First-principles data

Calculations on MgCdS2 in P-4m2 with LDA yield a calculated band-gap energy of 1.73 eV. Calculations on the (110) surface of CrMn2Co in P4/mmm (6.0 Å film) with PBEsol (remark: doubtful) yield a mean distance to the closest neighbouring atom of 2.410 Å, a film thickness (nucleus to nucleus) of 4.022 Å and a minimum nearest-neighbour distance of 2.373 Å. Calculations on Hf3Ti2C3N2 in R3m with PBEsol yield a DOS within ~0.4 eV of EF of 0.252 states/eV per atom. Calculations on W2CoRuCu3Ni in C2/m with GAM yield a DOS within ~0.4 eV of EF of 0.949 states/eV per atom, a spin polarization near EF of 11.19 % and a maximum atom-resolved spin moment of 1.551 μB.